First-principles data

When the reaction Ru(dmbd)(CO)3 → Ru(dmbd)(CO)2* + CO (Ru(dmbd)(CO)3 = tricarbonyl(2,3-dimethylbutadiene)ruthenium) at a full inhibitor layer of bis(dimethylamino)dimethylsilane (bound by SiMe2(NMe2)2 + H* → SiC4H12N* + C2H7N; 2.1 per nm²) on a-SiO2 with a surface OH coverage of 4.1 per nm² (1.45 nm² supercell) is calculated with HSE06-D3(BJ)//r²SCAN+rVV10 (remark: not checked against measurements; one patch of a glass that a learned potential made; the slab has a lower form), the transition-state energy (relative to the separated reactants) is 1.56 eV, the activation barrier (from the adsorbed state) is 2.32 eV, the reaction energy (from the separated reactants to the adsorbed products) is 1.32 eV and the reaction energy (from the separated reactants to the separated products) is 1.47 eV.
When the reaction O-H* + HfCp(NMe2)3 → O-Hf(C5H5)(NMe2)2* + HNMe2 (HfCp(NMe2)3 = (cyclopentadienyl)tris(dimethylamido)hafnium) at a full inhibitor layer of ethanethiol (bound by EtSH + OH* → C2H5S* + H2O; 3.3 per nm²) on a-HfO2 with a surface OH coverage of 6.7 per nm² (1.19 nm² supercell) is calculated with rev-vdW-DF2//r²SCAN+rVV10 (remark: not checked against measurements; a surface atom is drawn up, over an unknown barrier; an unconfirmed saddle; one patch of a glass that a learned potential made), the transition-state energy (relative to the separated reactants) is 0.10 eV, the activation barrier (from the adsorbed state) is 0.88 eV and the shift of the transition-state energy by the inhibitor (inhibited less uninhibited surface, each at its best site) is 1.51 eV.
When the reaction SiMe3(NMe2) → SiMe3* + NMe2* (dissociative adsorption) on bare TiN(100) (1.16 nm² cell) is calculated with rev-vdW-DF2//r²SCAN+rVV10 (remark: r2SCAN+rVV10 missed its lab check on barriers; a lower path may exist), the transition-state energy (relative to the separated reactants) is 0.26 eV and the reverse barrier is 0.51 eV.
When the reaction Hf(NMe2)4 → Hf(NMe2)4* (between the inhibitors; Hf(NMe2)4 = tetrakis(dimethylamido)hafnium) at a full inhibitor layer of 1,2,4-triazole (bound by triazole → C2H3N3*; 3.8 per nm²), less one molecule per cell, on clean Ru(0001) (1.57 nm² supercell) is calculated with rev-vdW-DF2//r²SCAN+rVV10 (remark: not checked against measurements; the inhibitors move aside, over an unknown barrier; the top may be a constrained point on the way into the layer), the transition-state energy (relative to the separated reactants) is -0.54 eV and the activation barrier (from the adsorbed state) is 0.27 eV.
We ran optB88-vdW//r²SCAN+rVV10 on the reaction [C5H7O2]* + Ru(PhEt)(Et-chd) → [C5H7O2]Ru(PhEt)* + Et-chd (Ru(PhEt)(Et-chd) = (1-ethyl-1,4-cyclohexadiene)(ethylbenzene)ruthenium) at a full inhibitor layer of acetylacetone (enol) (bound by Hacac + NH2* → C5H7O2* + NH3; 3.4 per nm²) on amorphous Si3N4 with 4.3×10¹⁴ cm⁻² NH2 and 4.3×10¹⁴ cm⁻² NH (1.16 nm² supercell) (remark: not checked against measurements; from a constrained structure, not a true saddle; its edge-sharing tetrahedra may be unusually reactive; one patch of a glass that a learned potential made; the products lie above the transition state; the slab has a lower form) and found that its transition-state energy (relative to the separated reactants) is 0.97 eV.
We ran r²SCAN+rVV10 on the reaction Si-N + H2O → Si-OH + H-N of one molecule with one Si-N bond in vitreous Si2N2O (for one 1.79 Å Si–N bond chosen for its low-energy transition state, attacked Si coordinated by 4 N, leaving N by 3 Si, Si–N–Si angles 93° and 156° to that bond) (remark: barely checked against measurements; a learned potential made the glass; probably about 0.2 eV too low, to judge by coupled cluster on molecules) and found that its transition-state energy (relative to the free gas and the empty glass) is -0.06 eV and its activation barrier (from the molecule's lowest state beside the bond) is 0.41 eV.
When the reaction Al-O + H2O → Al-OH + H-O of one molecule with one Al-O bond in amorphous MgAl2O4 (lowest found in a search over such bonds) is calculated with rev-vdW-DF2 on r²SCAN+rVV10 geometries (remark: barely checked against measurements; a learned potential made the glass; probably about 0.2 eV too low, to judge by coupled cluster on molecules; the search is unsure in glasses with a metal; the molecule may have easier ways to react), the transition-state energy (relative to the free gas and the empty glass) is 0.00 eV.
We ran rev-vdW-DF2 on r²SCAN+rVV10 geometries on the reaction B-O + HCl → B-Cl + H-O of one molecule with one B-O bond in borophosphosilicate glass with three B and two P to 14 Si (modelled as Si28B6P4O75) (at one 1.37 Å bond picked for a low transition state, with the attacked B bonded to 3 O, and the leaving O to 1 B and 1 Si at an angle of 118° to the bond) (remark: barely checked against measurements; the glass is a bond-switching model; probably about 0.2 eV too low, to judge by coupled cluster on molecules; the attacked bond doesn't fully break) and found that its transition-state energy (relative to the free gas and the empty glass) is 0.77 eV and its activation barrier (from the molecule's lowest state beside the bond) is 1.27 eV.
When the reaction [C4H9S]* + HfCl4 → Cl* + [C4H9S]HfCl3* at a full inhibitor layer of butanethiol (bound by BuSH → C4H9S* + ½ H2; 5.9 per nm²), less one molecule per cell, on clean Mo(110) (1.54 nm² supercell) is calculated with r²SCAN+rVV10 (remark: not checked against measurements; the top may be a constrained point on the way into the layer), the transition-state energy (relative to the separated reactants) is 1.31 eV.
We ran r²SCAN+rVV10 on the reaction Hf(MeCp)2Me(OMe) → C14H19HfO* + H* (by C-H scission; Hf(MeCp)2Me(OMe) = methoxo(methyl)bis(methylcyclopentadienyl)hafnium) at a full inhibitor layer of 3-hexyne (bound by hexyne → C6H9* + ½ H2; 3.4 per nm²), less one molecule per cell, on clean W(110) (1.48 nm² supercell) (remark: not checked against measurements; an unconfirmed saddle) and found that its transition-state energy (relative to the separated reactants) is 0.14 eV, its activation barrier (from the adsorbed state) is 1.11 eV and its shift of the transition-state energy by the inhibitor (inhibited less uninhibited surface, each at its best site) is 3.08 eV.
We ran r²SCAN+rVV10 on the reaction CoCp2 → C10H9Co* + H* (by C-H scission; CoCp2 = bis(cyclopentadienyl)cobalt) at a full inhibitor layer of bis(dimethylamino)dimethylsilane (bound by SiMe2(NMe2)2 → SiC6H17N2* + ½ H2; 0.7 per nm²) on bare Co(0001) (1.47 nm² cell) (remark: not checked against measurements; its electronic state is in doubt) and found that its transition-state energy (relative to the separated reactants) is -0.88 eV, its activation barrier (from the adsorbed state) is 0.14 eV and its shift of the transition-state energy by the inhibitor (inhibited less uninhibited surface, each at its best site) is 0.12 eV.
We ran r²SCAN on r²SCAN+rVV10 geometries on the reaction Si-CH3 + HF → Si-F + CH4 of one molecule with one Si-CH3 bond in carbon-doped oxide (SiCOH) with one CH3 per Si (amorphous Si22C22O33H66 model) (attack on Si bonded to 3 O and 1 C, cleaving one typical 1.84 Å bond to C that carries 3 H and 1 Si, at 110°, 111° and 112° to that bond) (remark: barely checked against measurements; the glass is a bond-switching model; probably about 0.2 eV too low, to judge by coupled cluster on molecules) and found that its transition-state energy (relative to the free gas and the empty glass) is 1.53 eV and its activation barrier (from the molecule's lowest state beside the bond) is 1.92 eV.